We ran transition-state theory on rev-vdW-DF2//r2SCAN+rVV10 on the reaction HfCp(NMe2)3 → Hf(C5H5)(NMe2)2* + NMe2* (HfCp(NMe2)3 = (cyclopentadienyl)tris(dimethylamido)hafnium) on 0.50 ML O/W(110) in the (2×1) phase (3-fold hollow sites) (cell footprint 1.13 nm², gas pressure set to 10 Pa) (remark: this method missed its lab check on sticking probabilities; crowded by its periodic images; no saddle was found) and found that its log10 of the forward turnover frequency in s⁻¹ at 250 °C, neglecting the reverse reaction is 4.1.

We ran scalar-relativistic r2SCAN on a two-atom system of uncharged Rb and Ir in free space (lowest-energy electronic solution found, vs. two non-interacting atoms) (remark: not checked against measurements) and found that its pair interaction energy at an interatomic distance of 0.35 Å is 9674.3 eV, its pair interaction energy at an interatomic distance of 0.4 Å is 6659.0 eV, its pair interaction energy at an interatomic distance of 0.45 Å is 4690.0 eV, its pair interaction energy at an interatomic distance of 0.5 Å is 3328.5 eV, its pair interaction energy at an interatomic distance of 0.6 Å is 1761.0 eV and its pair interaction energy at an interatomic distance of 0.7 Å is 1010.5 eV.

When the gas-phase dissociative ionization e⁻ + GeHMe → GeMe⁺ + H + 2 e⁻ is calculated with B2GP-PLYP-D3(BJ)//ωB97X-D3(BJ) (remark: not checked against measurements), the thermochemical onset at 0 K is 9.77 eV.

We ran HSE06 hybrid DFT on an O vacancy in amorphous In-Ga-Zn oxide (In:Ga:Zn = 5:1:3) (168-atom sample no. 6, Fermi level at the conduction band minimum, against ½O2) (remark: a learned potential made the glass; not checked against measurements) and found that its formation energy of the most stable site plus percolation barrier for migration, charge +2 is 2.63 eV.